the CaPt₂Be₂ (101) surface [I4/mmm] was studied in DFT (r2SCAN), where its γ_surf equals 1.29 J m⁻².
Pd₅BH₄ [I4/m] was studied in DFT (r2SCAN), where its total magnetic moment per atom equals 0.00 Bohr magnetons per atom.
Within DFT (r2SCAN), the (01-18) surface of HfTi2Nb4Mo [R3m] is found to have a γ_surf of 2.15 J m⁻².
bismuth copper oxysulfide [P4/nmm] was studied in r²SCAN+rVV10 with the gap of HSE06, with independent particles, where its k_film(248 nm) equals 1.50 and its film refractive index at 248 nm equals 2.62.
the Cs₃AlO₃ (010) surface [P2₁/c] was studied in DFT (r2SCAN), where its γ_surf equals 0.15 J m⁻².
Within DFT (r2SCAN), Cd₃Sb₂O₈ [C2/m] is found to have a ΔH_f of -1.45 eV per atom.
Sr₂HgGe [Fm3̄m] was studied in DFT (r2SCAN), where its B_0 equals 37 GPa.
Within DFT (r2SCAN), the NiZnAl₄ (101) surface [P4/nbm] (spin polarization neglected) is found to have a γ_surf of 1.22 J m⁻².
Within DFT (r2SCAN), Li4NbO4 [I4/m] is found to have a polarization contrast in reflectance at 633 nm of 82 points, an imaginary part of the interband dielectric function averaged over 800–2500 nm of 0.0, a mean absorption cross section per unit volume of a small sphere in water at wavelengths from 700 to 1350 nm of 0.8 μm² per μm³ and a mean absorption cross section per unit volume of a small sphere in water at wavelengths from 400 to 700 nm of 33.3 μm² per μm³.
Within Boltzmann equation in PET-MAD, on a structure that the potential relaxed and DFT didn't, LuAlB2O6 [R-3] (temperature: 300) is found to have a relative coherence contribution to the lattice thermal conductivity at 300 K (BTE, machine-learned potential) of 3.68 %, a MLIP-BTE ratio of four-phonon to total scattering for heat-conducting modes at T = 300 K of 5.1 %, a Λ_50 at 300 K (phonon BTE, MLIP) of 53.0 nm, an a-axis lattice thermal conductivity at 300 K (BTE, machine-learned potential) of 11.30 W/m-K, a MLIP-based phonon thermal conductivity in the b direction at 300 K from Boltzmann transport theory of 11.30 W/m-K and a κ_L along c at 300 K (MLIP-BTE) of 11.19 W/m-K.
Within DFT (r2SCAN), Lu₆Cr₃Th₁₁O₄₀ [P4̄2m] is found to have a ΔH_f of -3.64 eV per atom.
FePt₁₂O₁₆ [Fm3̄] was studied in r²SCAN+U, with independent particles, where its k_film(365 nm) equals 1.56 and its film refractive index at 365 nm equals 2.37.
Within HSEsol, alpha-strontium carbodiimide is found to have a ΔH_f of -0.91 eV per atom. Measurements on SrCN2 (phase not stated) find a formation enthalpy of -72.5 kcal/mol, or -0.786 eV/atom (298 K).
Y2Ge3 [Immm] was studied in DFT (r2SCAN), where its D_calc equals 6.03 g/cc, its decomposition energy (negative if stable) equals 25 meV atom⁻¹, its energy of cohesion equals 4.78 eV per atom and its density of states at the Fermi energy equals 0.32 per eV per atom.
Within hybrid DFT (HSE06), BePt₄S₅ [P4₂/m] is found to have a computed band-gap energy of 2.05 eV.
Within Boltzmann equation in PET-MAD, on a structure that the potential relaxed and DFT didn't, Hf₄TeO₁₁ [P1̄] (temperature: 300) is found to have a mean lattice thermal conductivity κ_L at 300 K (BTE, machine learning potential) of 4.49 W/m-K, a lattice thermal conductivity (LTC) along the highest-LTC direction, MLFF-based BTE, 300 K of 7.33 W/m-K, a lattice contribution to the thermal conductivity at 300 K, minimized over direction (Boltzmann equation, ML interatomic potential) of 2.78 W/m-K, a κ_ph anisotropy ratio (max/min, 300 K, MLFF + BTE) of 2.64, a directionally averaged lattice thermal conductivity κ_L of the isotopically pure crystal at 300 K from the phonon BTE with an ML potential of 4.50 W/m-K and a mean ratio of phonon linewidth to phonon frequency at 300 K from the Boltzmann equation with MLIP force constants of 2.28 %.